- amorphous InGaZnO4 with a low mass density of 5.24 g cm⁻³, In atom (bonded to 5 O; 3.57 Å from the defect) at an O vacancy with one H 2.4 Å away (charge -1; as H on metal; the missing O was bonded to 1 Ga and 2 Zn; the metals nearest to the vacant site are Zn at 1.5 Å, Ga at 1.6 Å, Zn at 1.6 Å, Zn at 3.5 Å and Ga at 3.6 Å): LAK on r2SCAN geometries (remark: such values missed their lab check, which had only other elements; a learned potential made the glass; metals trap two of the electrons, and in HSE06 such forms are almost never as stable as charge +1) quadrupole coupling constant C_Q of ¹¹⁵In 211 MHz
- orthorhombic Sb2Se3 (Pnma), Be on Sb's site, on the 4c site with 6 Se neighbours at a mean 2.95 Å, with the pure elements as reservoirs: HSE06 hybrid DFT (remark: not checked against measurements) defect formation energy at mid-gap -0.33 eV, favored charge state for the Fermi level at the gap center -1 e, defect formation energy at the valence band maximum (q = +1) -0.77 eV, defect formation energy at the valence band maximum (q = -1) 0.39 eV
- amorphous ternary oxide containing indium and gallium in a mole ratio of 1 to 5, Ga atom (neighbours O at 1.86, 1.90, 1.91 and 1.97 Å; nearest metal Ga at 2.79 Å; 1.82 Å from the defect) at an O vacancy with one H 3.0 Å away (charge 0; as H on metal; the missing O was bonded to 3 Ga; the metals nearest to the vacant site are Ga at 1.6 Å, Ga at 1.8 Å, Ga at 2.2 Å, Ga at 3.5 Å and Ga at 3.5 Å): LAK on r2SCAN geometries (remark: a learned potential made the glass; this form is never the stable one in HSE06) l = 0 component of the spin population in the atom's PAW augmentation sphere 0.019 electrons, atomic p spin population (PAW sphere) 0.024 electrons, d contribution to the atomic spin moment inside the PAW sphere 0.015 electrons
- unpassivated NiO(100) surface, etch step SF4(g) → F (on 1 Ni) + SF3 (on 2 Ni and 1 O), with the surface's Ni-O parted (SF4 breaking its S-F bond), cell area 1.38 nm²: RPBE//r2SCAN+rVV10 (remark: not checked against measurements; no Hubbard U; the adsorbed state is a chemically bound adduct; the path starts from an adduct) adsorption energy before reaction (negative if bound) 0.18 eV
- diamond (C), V_C–Si_C pair, net magnetization 2 μB (q = 0), 1 μB (q = -1): HISS (remark: such values missed their lab check) PL band width W(0 K) for electron capture by the 0 state 0.42 eV, emission bandwidth at 0 K for hole capture by a center of charge -1 0.18 eV
- reaction Ta(N(CH3)2)2* → Ta(N(CH3)2)* + N(CH3)2* on Al-terminated Al3Ta(110) precovered with 17.2 Al per nm², A = 1.4 nm²: optB88-vdW//rev-vdW-DF2 (remark: the same calculation in rev-vdW-DF2 missed its lab check on clean surfaces' barriers; a lower path, on which other bonds change too, may exist) activation energy (Ea) relative to the adsorbed reactant state 0.86 eV
- BN (F-43m), C on B's site next to C on B's site, charge +1, spin 1/2, about Cs symmetry, nucleus: N with 1 C at 1.45 Å and 3 B at 1.57 to 1.60 Å, 1.45 Å from the atom with the most spin: HSE06 hybrid DFT nitrogen-14 hyperfine interaction tensor eigenvalue closest to zero -3.30 MHz, nitrogen-14 hyperfine interaction tensor eigenvalue with the middle absolute value -6.86 MHz, principal ¹⁴N hyperfine coupling constant of largest magnitude -7.56 MHz, core contribution to A_iso(¹⁴N) 0.38 MHz
- AlP (F-43m) with Sn on 6.25% of the Al sites (1.5×10²¹ cm⁻³), periodic array of neutral dopants, at the undoped r2SCAN lattice, no spin-orbit coupling: TASK on r2SCAN geometries (remark: the same calculation in HSE06 missed its lab check; the mass is rough, as the band is strongly mixed) m*e,opt 0.535 m0, unscreened free-carrier plasma energy 1.98 eV
- beta-Ga2O3, V_Ga–N_O pair, Ga site with 4 O neighbours at a mean 1.84 Å and O site with 3 Ga neighbours at a mean 1.87 Å, magnetic moment 0 μ_B at q = +2 and 1 μ_B at q = +1: r2SCAN meta-GGA (remark: one charge is never the lowest (negative U); the same atoms are lower as another defect; it has rearranged away from the named sites; the host also self-traps holes; from an extrapolated curve; such barriers missed their lab check, and real ones can be far lower) activation barrier for capture of a hole at charge +1, Marcus model 0.01 eV
- zincite (ZnO), Si_Zn–Ag_Zn pair, charge +2, spin 1/2, about C1 symmetry, nucleus: Zn with 4 O at 1.96 to 1.98 Å, 3.1 Å from the atom with the most spin: DD-PBE0 on HSE06 geometries (remark: the isotropic part lacks core polarization) a_iso(⁶⁷Zn) -6.77 MHz, Zn-67 anisotropic HFCC A_dip (A∥ = A_iso + 2A_dip) -1.26 MHz
- GaN(0001) with adsorbed H, reaction AlCH3(g) + H* → AlH(CH3)* (insertion in a surface bond) at a surface Ga atom, fractional H surface coverage 0.75, slab supercell with 1.05 nm² surface area per side: r2SCAN+rVV10 ZPE shift of the forward reaction barrier, from the adsorbed state -0.07 eV, zero-point vibrational energy (ZPVE) correction to the TS energy, relative to the separated reactants 0.04 eV, zero-point energy correction to the adsorption energy before reaction 0.11 eV, ΔE_ZPE of the product state, referenced to the separated reactants 0.09 eV
- C dangling bond with three Si neighbors and an added H atom near the 4H-SiC(0001)/Al2O3 interface, 1.0 Å deep in 4H-SiC, interface 2, C-face (000-1) 4H-SiC/Al2O3: r2SCAN meta-GGA (remark: one site in one model; shallow levels aren't counted; a lower structure may be missing; a lower state of another sort isn't counted) q (stable for all EF in the 4H-SiC gap) 0.00 e
- tetragonal SrTiO3, Ag_Ti, charge -2, spin 1/2, about Ci symmetry, nucleus: O with 1 Ti at 1.84 Å, 1 Ag at 2.07 Å and 4 Sr at 2.61 to 2.94 Å, 2.07 Å from the atom with the most spin, mean of 2 alike: HSE06 hybrid DFT (remark: some of the distortion may be the host's own) principal component of A(¹⁷O) with the smallest absolute value -56.9 MHz, ¹⁷O HFC principal value Aii (second largest in magnitude) -56.9 MHz, ¹⁷O principal hyperfine coupling constant (largest in magnitude) -113 MHz, core-polarization contribution to the ¹⁷O isotropic hyperfine coupling constant 15.5 MHz
- a-In–Ga–Zn–O with cation ratio In:Ga:Zn = 5:1:6, without defects: r2SCAN with semicore states (remark: such values missed their lab check; a learned potential made the glass) mean absolute ¹⁷O quadrupolar coupling constant C_Q averaged over 7 quenched samples 2.94 MHz, mean absolute ¹⁷O quadrupolar coupling constant C_Q (minimum of 7 quenched samples) 2.65 MHz, upper end of the range of mean ¹⁷O C_Q magnitudes across 7 quenched samples 3.05 MHz, 1σ scatter of the mean quadrupole coupling constant magnitude C_Q of ¹⁷O over 7 quenched samples 0.15 MHz, mean size of the quadrupole coupling C_Q of ⁶⁷Zn, mean over 7 quenched samples 21.5 MHz, mean size of the quadrupole coupling C_Q of ⁶⁷Zn, lowest of 7 quenched samples 20.7 MHz
- Ni2Al3 intermetallic (P-3m1), one Br atom captured by the Al monovacancy, lowest-energy Al site, Br coordinated by 5 Ni and 3 Al: r2SCAN+rVV10 on rescaled r2SCAN geometries (remark: not checked against measurements; the lowest interstitial has a host atom off its site, which may take a high barrier to reach; includes the vacancy's move to another kind of site) Eb of interstitial Br to the vacancy (no ZPE, Eb > 0 for attraction) 3.40 eV, Br–vacancy binding energy (relative to interstitial Br, positive for attraction, with r2SCAN ZPE correction) 3.41 eV
- amorphous In-Ga oxide (In:Ga = 3:1), O atom (neighbours In at 2.08 Å (which has 6 O), In at 2.09 Å (6 O), In at 2.19 Å (6 O); 2.63 Å from the defect) at interstitial H (charge -1; as H on metal; nearest metals In at 1.8 Å, Ga at 2.1 Å, In at 2.7 Å, In at 2.9 Å and In at 3.3 Å): HSE06 on r2SCAN geometries (remark: such values missed their lab check; a learned potential made the glass; usually not the lowest form at this charge) ¹⁷O quadrupole coupling C_Q (eQV_zz/h) -4.03 MHz, quadrupolar asymmetry 0.65
- H substituted for one Si atom 5.1 Å below the Si-terminated C49-TiSi2(021) surface, axes a < c < b, H sits at the side of the vacancy, whose formation is included: r2SCAN+rVV10 on rescaled rev-vdW-DF2 geometries (remark: the same calculation in rev-vdW-DF2 missed its lab check on pure metals; the real surface would probably be partly covered by its own adatoms) E_sub(H_Si), references ½ H2 gas and solid Si 1.88 eV
- 3C-SiC (F-43m), B on C's site next to N on C's site, 3C polytype, charge +1, spin 1/2, about Cs symmetry, nucleus: Si with 2 C at 1.87 Å, 1 B at 1.91 Å and 1 N at 1.92 Å, 1.91 Å from the atom with the most spin: HSE06 hybrid DFT (remark: the isotropic part lacks core polarization) ²⁹Si a_iso 24.7 MHz, b(²⁹Si) (A∥ = a + 2b) 0.41 MHz
- a-In–Ga–Zn–O with cation ratio In:Ga:Zn = 1:4:1, Zn atom (bonded to 5 O; 2.18 Å from the defect) at an O vacancy holding two H (charge +2; as one H on metal and a hydroxyl; the missing O was bonded to 1 In, 1 Ga and 1 Zn; nearest metals Ga at 2.0 Å, In at 2.2 Å, Zn at 2.2 Å, Ga at 3.2 Å and Ga at 3.8 Å): LAK on r2SCAN geometries (remark: such values missed their lab check; a learned potential made the glass) ⁶⁷Zn quadrupolar coupling constant C_Q 20.1 MHz
- a-In–Ga–Zn–O with cation ratio In:Ga:Zn = 3:1:2, Ga atom (bonded to 4 O; 3.38 Å from the defect) at interstitial H (charge -1; as a hydroxyl; nearest metals Zn at 2.4 Å, Zn at 2.5 Å, Ga at 2.9 Å, Ga at 3.2 Å and In at 3.3 Å): r2SCAN meta-GGA (remark: such values missed their lab check; a learned potential made the glass; it may ionize in a larger cell; metals trap two of the electrons, and in HSE06 such forms are almost never as stable as charge +1; includes a lasting rearrangement of the glass) ⁷¹Ga quadrupole coupling constant (C_Q) 14.3 MHz, quadrupolar asymmetry 0.28
- C2H4 on an unpassivated Si0.5Ge0.5(100) film surface, buckled dimers, primitive (2×2) reconstruction, not dissociated, surface concentration 0.82E14 cm-2: rev-vdW-DF2//r2SCAN+rVV10 (remark: the same calculation in r2SCAN+rVV10 missed its lab check; one random arrangement of the alloy) adsorption energy (negative if bound) -1.43 eV
- clean Pd(111), N atom (in C2H6N; bonded to 2 C, and to 2 Pd of the surface) of the adsorbed product of the step Ti(NMe2)4 → Ti(NMe2)3* + NMe2*, surface concentration Γ = 0.95 nm⁻²: r2SCAN ΔSCF on r2SCAN+rVV10 geometries (remark: not checked against measurements; the product may have lower forms) N 1s binding energy shift with respect to N bound to 2 C and one Ti in gas-phase TDMAT (work function of the adsorbate-free surface added) 0.30 eV, initial-state part of the N 1s shift (relative to N bonded to 2 C and Ti in gaseous Ti(NMe2)4, after adding the adsorbate-free surface's work function) 3.40 eV, final-state (screening) part of the N 1s shift (relative to N bonded to 2 C and Ti in gaseous Ti(NMe2)4, after adding the adsorbate-free surface's work function) -3.10 eV
- Rh (Fm-3m), cleavage through a sheet of Se on Rh sites in the (111) plane, 4.0 Se per nm² or 1 per 4 primitive cells of the plane, neutral cell, cut between atomic planes 2.19 Å apart: RPBE on rescaled r2SCAN geometries (remark: not checked against measurements; may be of another magnetic state) energy per unit cross-sectional area to cleave into two relaxed surfaces 2.49 J/m2
- V_O with added N near the a-Al2O3/a-InGaZnO4 interface, 5.1 angstroms inside the Al2O3 (amorphous) from interface 2: HSE06 hybrid DFT (remark: one site in one model; shallow levels aren't counted; the defect moves or rebonds away from this site; a nearby site is lower; a lower state of another sort isn't counted; includes a wider rearrangement of the stack; a more oxidized form may be more stable) stable defect charge at EF − EV = 0, with EV that of a-InGaZnO4 5 e
- near-interfacial H_i defect in an a-HfO2/a-Al2O3 stack, within amorphous Al2O3, 1.9 Å off interface 1, attached to 1 O in charge state q = +1, to 2 Al in charge state q = -1: HSE06 hybrid DFT (remark: one site in one model; shallow levels aren't counted) stable defect charge at EF − EV = 0, with EV that of a-HfO2 1 e, equilibrium charge state at EF = EC in a-HfO2 -1 e
- GeSe2 in the amorphous state, reaction Ge-Se + H2S → Ge-SH + H-Se of one molecule with one Ge-Se bond, in the product, at one 2.38 Å Ge–Se bond picked for a low product, with the attacked Ge bonded to 4 Se, and the leaving Se to 2 Ge at 81° to the bond: r2SCAN+rVV10 (remark: a learned potential made the glass) interatomic distance from the attacked Ge center to the leaving-group Se 4.25 Å, internuclear distance r between the attacked germanium and the sulfur of the attacking molecule 2.24 Å, separation between the incoming molecule's S and the transferred H 2.46 Å, distance between the leaving Se and the transferred H 1.48 Å
- HfO2 (Pca21), C on O's site next to Si on Hf's site, charge +1, at a 4-fold site of O, C1 symmetry, local vibrational mode: the 4th highest of 4: r2SCAN meta-GGA (remark: its lab check passed, but had no case like this; may lie within the host's longitudinal optical band) Δω_harm (¹²C→¹³C at defect C) -3.8 1/cm, harmonic vibrational frequency shift on substituting ³⁰Si for the defect's ²⁸Si -7.3 1/cm
- the gas-phase dissociation Zr(NMe2)3(OSiH3) → Zr(NMe2)3 + SiH3O: B2GP-PLYP-D3(BJ)//ωB97X-D3(BJ) (remark: not checked against measurements) ΔE_diss(0 K) 6.01 eV
- AlH(CH3) adsorbate on the IrAl(110) slab with mixed Al–Ir termination and a pre-existing Al adlayer of 3.9 atoms/nm², A = 1.02 nm²: rev-vdW-DF2 (remark: this method missed its lab check on clean surfaces; an adsorbed state may be short-lived; a bond is so stretched that an adsorbate may be little more than its pieces; the clean surface was searched harder than the layer) adsorption energy relative to that on the clean surface (positive = destabilized) 1.11 eV
- conversion of adsorbed C6H6 to adsorbed CHCHCHCHCHCH on Pt(111): harmonic transition-state theory on r2SCAN+rVV10//rev-vdW-DF2 (remark: the same calculation in rev-vdW-DF2 missed its lab check on barriers) decadic logarithm of the forward rate coefficient in s⁻¹ at 200 °C -6.9, decadic logarithm of the forward rate coefficient in s⁻¹ at 300 °C -3.3, decadic logarithm of the forward rate coefficient in s⁻¹ at 400 °C -0.8, lg(k_rev/s⁻¹) at 300 °C 4.1, log10 of the fraction of gas-phase collisions with the surface that lead to reaction at 300 °C 0.0
- rutile SnO2, Pd_Sn, charge +1, spin 1/2, about C2v symmetry, nucleus: Sn with 6 O at 2.05 to 2.10 Å, 5.49 Å from the atom with the most spin, mean of 2 alike: DD-PBE0 on HSE06 geometries (remark: the isotropic part lacks core polarization) isotropic ¹¹⁹Sn hyperfine coupling constant A_iso 8.80 MHz, anisotropic part (A∥ − a)/2 of the ¹¹⁹Sn hyperfine interaction 0.58 MHz
- rutile TiO2 (P4_2/mnm), Pt_Ti, net magnetization 1 μB (q = -1), 0 μB (q = -2): r2SCAN meta-GGA (remark: the spin is unsure; depends on the cell's size; the host also self-traps holes; such barriers missed their lab check, and real ones can be far lower) Eb,p (classical, CC diagram, q = -2 before capture) 2.06 eV